Computed values

* amorphous In-Ga-Zn oxide (In:Ga:Zn = 2:1:1), Ga atom (with a share of the trapped electrons; neighbours O at 1.96, 2.00, 2.03 and 2.22 Å; nearest metal Ga at 2.48 Å; 1.63 Å from the defect) at an O vacancy holding one H (charge -1; as H on metal; the missing O was bonded to 1 In, 2 Ga and 1 Zn; nearest metals Ga at 1.6 Å, Ga at 1.6 Å, Zn at 2.1 Å, In at 2.1 Å and In at 3.7 Å): r2SCAN (remark: such values missed their lab check; a learned potential made the glass; it may ionize in a larger cell; metals trap two of the electrons, and in HSE06 such forms are almost never as stable as charge +1) gallium-71 quadrupolar coupling C_Q 18.2 MHz, η (EFG) 0.56
* bare Cu(110), ordered monolayer of the phosphonic acid C6H7O3P (R-PO(OH)2 → RPO3H* + ½ H2, R = phenyl), 4.46 molecules per nm², 2 per cell: rev-vdW-DF2 (remark: a proton has passed between the heads, so the equation gives their average form) average number of bonds to the surface 2.5 per molecule, average O(molecule)–Cu(surface) bond distance 2.06 Å
* the aqueous cleavage of the Sn-O bond of SnF3-OSi(OH)3 (a cluster model of a silicate of Sn) by HF with H3O⁺, 3 further explicit waters, etchant at 1 mol/L, its parts already together, a path on which the metal first binds the new group: B3LYP-D4/C-PCM (remark: this method missed its lab check; the metal has fewer neighbors than in many solids, so may react far more easily than its film; the metal may hold too few waters; ωB97M-V's barriers on metals are below measured ones; forms with a further bridge, which can be much lower, were left out) increase in Gibbs energy at 25 °C across the pair of points setting the barrier in ωB97M-V 50.3 kJ mol⁻¹
* reaction Ti(N(CH3)2)3(Cp)* → Ti(cyclo[CCHCHCHCH])(N(CH3)2)3* + H* on Si/Ti-terminated C54-TiSi2(131) (axes a < b < c): optB88-vdW//rev-vdW-DF2 (remark: this method puts whole depositions too far uphill; an adsorbate's ring lies on the surface, and has nearly left its metal) reaction energy E_rxn, non-interacting separate adsorbates -0.61 eV
* an extra Fe atom in hydrogenated amorphous silicon carbonitride (SiCN:H) with 39% H, charge +3, Fermi level at mid-gap, mean over cells' lowest sites: HSE06 on r²SCAN geometries (remark: not checked against measurements; the glass is a bond-switching model; charge or spin leaves the guest in some cells; an electronic state is unsure; the glass settled further in some cells; this method may prefer other sites) E_sol (ref. free Fe atom) 2.96 eV
* NH2 adsorbed on monolayer MoSe2 (freestanding), not dissociated, surface concentration 0.66E14 cm-2: r²SCAN+rVV10 adsorbate charge state from Bader charge analysis (net charge, electron gain negative) -0.06 e, vacuum level shift upon adsorption -0.14 eV, modulus of the adsorbate's Hirshfeld-projected spin magnetic moment 0.87 Bohr magnetons
* additional Cl atom in a-Ru70Ta30, mean across models, saddle point controlling the easiest unbounded migration path: r2SCAN (remark: a learned potential made the glass) first-neighbour distance of Cl 2.26 Å, number of nearest neighbors of Cl 7
* IrSi in #62, Ta_Ir: PBEsol on r²SCAN geometries (remark: not checked against measurements) defect formation energy of dissolved Ta, chemical potentials fixed by bulk Ta and bulk Ir 0.83 eV